Computed values

Q: What does r2SCAN meta-GGA give for the (0001) surface plane of rhombohedral RbScO2 (R-3m) (top layer a half layer of Rb, then O) (remark: The ionisation energy lies outside the usual range, so it may be wrong)?
A: The outer atoms move out from slab middle (Rb) is -0.29 Å.

Q: What does r²SCAN with HSE06 band edges give for N on O's site in KCa4(BO3)3 (Ama2) (site 8c at 0.03 0.4 0.29, in the growth that favours it most)?
A: The formation energy with Fermi level at valence band top (charge +1) is 1.68 eV, the formation energy with Fermi level at valence band top (charge 0) is 2.23 eV and the formation energy with Fermi level at valence band top (charge -1) is 4.75 eV.

Q: What does r²SCAN with HSE06 band edges give for a Va_H center in orthorhombic Li4CaB10O16(OH)4 (Pnc2) (Wyckoff 4c, x = 0.32, y = 0.12, z = 0.36) (remark: further charges may be stable)?
A: The transition level above valence band (0/-1) is 2.08 eV and the transition level below conduction band (0/-1) is 4.77 eV.

Q: What does HSE06 hybrid DFT give for the (100) surface of Sr2Ti6O13 (C2/m) (ending in Sr over O, from the bulk band edges)?
A: The electron affinity is 2.58 eV.

Task: estimate the r2SCAN meta-GGA result for an excess electron self-trapped as a small polaron in orthorhombic Ca2Al2Hf2O9 (Pbcn).
Answer: trapping energy 0.68 eV, level below conduction band 1.93 eV, distortion energy 1.25 eV and hopping barrier 0.12 eV

Task: estimate the r²SCAN with HSE06 band edges result for a S_i center in HP2-silicon disulfide.
Answer: zero phonon line (electron capture at charge +1) 3.19 eV, relaxation energy (electron capture at charge +1) 0.62 eV, mean phonon energy (electron capture at charge +1) 39 meV, lower bound on the Huang Rhys factor (electron capture at charge +1) 15.8, classical barrier to nonradiative capture (electron capture at charge +1) 2.68 eV and emission peak if radiative (electron capture at charge +1) 2.57 eV

Q: What does r²SCAN with HSE06 band edges give for a P_Si center in triclinic Ca2ZrTiSi2O10 (P-1) (remark: further charges may be stable)?
A: The unpaired electrons (charge +1) is 0.00 and the unpaired electrons (charge 0) is 1.

Q: What does r²SCAN+rVV10 with HSE06 band edges give for a Te_S center in monoclinic Cu2CdSnTe3S (Cm) (under the most favorable growth conditions for the defect)?
A: The formation energy with Fermi level at valence band top (charge 0) is -0.03 eV.

Q: What does HSE06 hybrid DFT give for the (F_O–Ti_Hf) defect complex in zircon-type hafnium silicate (remark: some electrons of F_O–Ti_Hf(-4) may be the host's own)?
A: The net spin moment (charge -4) is 1 μB.

Task: estimate the r²SCAN+rVV10 with HSE06 band edges result for a La_Ba center in triclinic Ba2YAlSe5 (P-1) (most favourable growth environment for this defect, position 2i, (x, y, z) = (0.13, 0.48, 0.29)).
Answer: formation energy with Fermi level at valence band top (charge +1) -1.68 eV and formation energy with Fermi level at valence band top (charge 0) 0.81 eV

Q: What does r²SCAN with HSE06 band edges give for a N_S center in orthorhombic Ag2ZnSiS4 (Pmn2_1) (Wyck. 2a, frac. coords. 0 0.65 0.32, most defect-favoring growth limit)?
A: The formation energy with Fermi level at valence band top (charge +1) is 3.63 eV, the formation energy with Fermi level at valence band top (charge 0) is 2.71 eV and the formation energy with Fermi level at valence band top (charge -1) is 3.50 eV.

Task: estimate the r²SCAN+rVV10 result for the (10-12) surface plane of hexagonal BaCuAs (P6_3/mmc) (top layer CuAs, then 2 Ba).
Answer: surface energy 0.80 J/m²